First-principles data

| formula | system | theory | atomic-sphere-projected spin magnetic moment of the arsenic at 139.68 fs into the trajectory [Bohr magnetons] | atomic-sphere-projected spin magnetic moment of the arsenic at 175.7 fs into the trajectory [Bohr magnetons] |
|---|---|---|---|---|
| bare GaAs(110) | recoil ejection of As from the surface, kick 50° from the outward normal at a random open azimuth to the As atom, which has 3 As-Ga bonds to the surface and is outermost, 1.35 nm² cell at 0 K, one trajectory after a recoil of 10.06 eV | r2SCAN molecular dynamics | 1.18 | 1.24 |